Simulation summary

Task: estimate the SCAN result for rhombohedral CaAlGaB2O7 [R3c, No. 161] (remark: doubtful: it includes the strain energy of another functional's geometry).
Answer: excess enthalpy over a mechanical mixture of R-3c CaAl2B2O7 and R-3c CaGa2B2O7 -0.745 meV per atom

Q: What does PBEsol give for rhombohedral Ca2AlGa3B4O14 [R3, No. 146]?
A: The excess enthalpy over a mechanical mixture of R-3c CaAl2B2O7 and R-3c CaGa2B2O7 is -0.627 meV per atom.